Ag1 Au1 Ba1 Mg2 [I4mm], yttrium incorporated on the barium sublattice, 1 in 5
functional: DFT (r2SCAN)
lattice constant a: 4.412 Å
lattice constant c: 12.80 Å
mean distance from the doped site to its 16 nearest neighbours: 3.603 Å
change in volume per atom: -3.664 %

Fe3O4 [Amm2]
functional: DFT (r2SCAN)
lattice constant a: 9.840 Å
lattice constant b: 2.780 Å
lattice constant c: 9.833 Å